First-principles data

According to r2SCAN+rVV10, the (01-15) surface of BiAlSe2 in R-3m has a surface energy of 0.4 J/m2.
At the r2SCAN level, beta-zinc phosphate (temperature: 300) shows a lattice thermal conductivity in its best direction at 300 K by the Boltzmann equation in r2SCAN of 1.60 W/(m K), a mean lattice thermal conductivity with one isotope of each element at 300 K by the Boltzmann equation in r2SCAN of 1.41 W/(m K), a share of the heat-carrying phonons' scattering that is by four-phonon collisions at 300 K by the Boltzmann equation in r2SCAN of 14.7 %, a free path beyond which half of the heat is carried at 300 K by the Boltzmann equation in r2SCAN of 11.6 nm, a lattice thermal conductivity along a at 300 K by the Boltzmann equation in r2SCAN of 1.32 W/(m K) and a lattice thermal conductivity along b at 300 K by the Boltzmann equation in r2SCAN of 1.30 W/(m K).
According to HSE06, MgSeO3 (magnesium selenite) in Pnma has a calculated least direct gap of 5.92 eV and a calculated band gap with spin-orbit coupling of 5.59 eV.
At the r2SCAN level, WTa9 in Cmme shows a shear modulus of 70 GPa and a Young's modulus of 190 GPa.
At the r2SCAN level, Be6Cu in R-3 shows a shear modulus of 93 GPa and a Young's modulus of 228 GPa.
According to r2SCAN, Mn3N in P6_322 has a bulk modulus of 92 GPa.
According to PBEsol with the coupling to phonons, YPt2B2C (yttrium platinum borocarbide) in I4/mmm has a Sommerfeld coefficient γ of 13.47 mJ/(mol K²).
At the r2SCAN level, Ta6O in P-1 shows a shear modulus of 87 GPa and a Young's modulus of 232 GPa.
According to r2SCAN, PtNiS2 (111) in P4_2/m (NM calculation) has a surface energy of 1.0 J/m2.
At the r2SCAN+rVV10 level, the (10-10) surface of InAlO3 in P63/mmc shows an ionization energy of 5.8 eV.
According to r2SCAN, Ni4SiB in P4/nbm has a calculated band gap of 0.0 eV.
At the Boltzmann equation in r2SCAN level, GaGe2Si4As in I-42m (temperature: 300) shows a mean lattice thermal conductivity in r2SCAN at 300 K of 89.0 W/(m K), a lattice thermal conductivity in its worst direction at 300 K by the Boltzmann equation in r2SCAN of 80.39 W/(m K), a ratio of the best direction's lattice thermal conductivity to the worst's at 300 K by the Boltzmann equation in r2SCAN of 1.16, a mean width of the phonons, as a share of their frequency, at 300 K by the Boltzmann equation in r2SCAN of 0.20 % and a share of the lattice thermal conductivity that is tunnelling between modes at 300 K by the Boltzmann equation in r2SCAN of 0.28 %.